DFT results

monoclinic BaMgB2O5 (space group C2, #5) by r2SCAN -> theoretical density 3.70 g/cm3, signed distance to the hull of all other phases (positive above) 23 meV/atom, energy of cohesion 6.28 eV atom⁻¹
Ac$_4$As$_3$Br (space group Pm$\bar{3}$m) by r2SCAN -> line resistivity at 8 nm linewidth and 300 K (square cross-section, r2SCAN) 51.3 uOhm cm